Calculated properties

HfZr2Ru3 in P4/mmm, Nb substituting for Hf, 1 in 4
functional: DFT-r2SCAN
substitution energy E_sub: 1.33 eV

Ba2Mg6Ge3 in P31m, no. 157, point defect Si_Ge, sublattice concentration 1/9
functional: DFT-r2SCAN
substitution energy E_sub: 0.48 eV

Al3PAs2 in I-4m2, Ge substituting for Al (next to 2 As and 2 P), 1 in 15
functional: DFT (LDA)
remark: doubtful: it includes the strain energy of another functional's geometry
substitution energy E_sub: 1.91 eV

SrSnSeTe in Pmm2, no. 25, point defect Ag_Sr, sublattice concentration 1/8
functional: DFT-HSE06
remark: doubtful: it includes the strain energy of another functional's geometry
substitution energy E_sub: 4.14 eV

Al6Ge5 in R-3c, no. 167, point defect Ag_Al, sublattice concentration 1/24
functional: DFT-r2SCAN
remark: doubtful
substitution energy E_sub: 1.10 eV

Ta2PdS6 in C2/m, no. 12, point defect Ge_S (site 3 of 3), sublattice concentration 1/18
functional: rVV10
substitution energy E_sub: 2.36 eV

CrMn2Co in Fm-3m, Ni substituting for Co, 1 in 8
functional: DFT-r2SCAN
remark: doubtful
substitution energy E_sub: 0.02 eV

Cu3AsS4 in P-43m, Pd substituting for As, 1 in 4
functional: PET-OMAD-S (machine-learned potential)
substitution energy E_sub: 0.26 eV

chalcopyrite AgInSe2 in I-42d, Mo substituting for In, 1 in 8
functional: DFT-r2SCAN
substitution energy E_sub: 2.33 eV

ordered InP0.5As0.5 in R3m, no. 160, point defect S_P (site 1 of 4), sublattice concentration 1/12
functional: DFT-r2SCAN
substitution energy E_sub: 0.17 eV

ZnSb2Te in R3m, no. 160, point defect I_Te, sublattice concentration 1/7
functional: r2SCAN+D3(BJ)
substitution energy E_sub: 0.13 eV

La2Pt5Zn5 in Pmmm, no. 47, point defect Co_Pt (next to 6 Zn), sublattice concentration 1/10
functional: DFT-HSE06
substitution energy E_sub: 2.88 eV

PtAgO2 in P2/m, Pd substituting for Ag (site 2 of 2), 1 in 6
functional: AM05
remark: doubtful: it includes the strain energy of another functional's geometry
substitution energy E_sub: 0.73 eV

YbMnSb2 in P4/nmm, Mo substituting for Mn, 1 in 8
functional: SevenNet-l3i5 (machine-learned potential)
substitution energy E_sub: 0.25 eV

Sr2Pt3AgAl4 in P-4m2, no. 115, point defect Ca_Sr, sublattice concentration 1/8
functional: SOGGA
substitution energy E_sub: -0.12 eV

arsenic pentaselenide in Fdd2, no. 43, point defect Sb_Se (next to 1 As and 1 Se), sublattice concentration 1/20
functional: DFT-PBEsol
substitution energy E_sub: 0.93 eV

ScBi2InO6 in R3, Sn substituting for Bi (site 2 of 2), 1 in 8
functional: DFT-HSE06
substitution energy E_sub: 0.59 eV

ordered Ge0.2Si0.8 in I41/amd, no. 141, point defect P_Ge, sublattice concentration 1/10
functional: DFT-HSE06
remark: doubtful: it includes the strain energy of another functional's geometry
substitution energy E_sub: 0.45 eV

silver tetracyanoborate in P-43m, no. 215, point defect Ga_B, sublattice concentration 1/4
functional: r2SCAN+rVV10
substitution energy E_sub: 1.19 eV

CdHg2SeO6 in P-1, no. 2, point defect N_O (site 1 of 6), sublattice concentration 1/24
functional: MACE-MPA-0 (machine-learned potential)
substitution energy E_sub: 4.00 eV

Ti6Ir7Al16 in Fm-3m, no. 225, point defect Ta_Ti, sublattice concentration 1/6
functional: PET-MAD-S 1.6 (machine-learned potential)
substitution energy E_sub: 0.35 eV

Ta5AlSi2 in Fmmm, Pb substituting for Al, 1 in 4
functional: DFT-PBEsol
substitution energy E_sub: 1.93 eV

antifluorite magnesium germanide, point defect Lu_Mg, sublattice concentration 1/32
functional: optB86b-vdW
remark: doubtful: it includes the strain energy of another functional's geometry
substitution energy E_sub: -0.20 eV

Mg2ZnSn5O8 in Pmm2, no. 25, point defect Li_Mg (site 2 of 2), sublattice concentration 1/4
functional: r2SCAN+rVV10
substitution energy E_sub: 1.02 eV

WMoS3Se in Pmc21, no. 26, point defect Sb_S (site 3 of 3), sublattice concentration 1/12
functional: SevenNet-l3i5+D3(BJ) (machine-learned potential)
substitution energy E_sub: 1.99 eV

SrCaIr2Si2 in P4mm, Co substituting for Ir, 1 in 8
functional: DFT-HSE06
substitution energy E_sub: 1.55 eV

Ba2AgCu in Pmc21, no. 26, point defect La_Ba (next to 4 Ag and 3 Cu), sublattice concentration 1/16
functional: BEEF-vdW
remark: doubtful: it includes the strain energy of another functional's geometry
substitution energy E_sub: 0.35 eV

ScPd5As in P4/mmm, no. 123, point defect Ga_As, sublattice concentration 1/4
functional: DFT-PBEsol
substitution energy E_sub: -0.36 eV

rock-salt scandium monosulfide, point defect Ge_Sc, sublattice concentration 1/16
functional: DFT-PBEsol
substitution energy E_sub: 4.01 eV

ordered In0.625Ga0.375Se in P3m1, no. 156, point defect Al_In (site 5 of 5), sublattice concentration 1/15
functional: rVV10
substitution energy E_sub: -0.59 eV

InGaP2 in P-4m2, Sn substituting for Ga (site 3 of 3), 1 in 8
functional: MACE-MPA-0 (machine-learned potential)
substitution energy E_sub: 0.98 eV

wolframite-type scandium tantalate, point defect Ag_Sc, sublattice concentration 1/4
functional: vdW-DF-C09
remark: doubtful: it includes the strain energy of another functional's geometry
substitution energy E_sub: 10.81 eV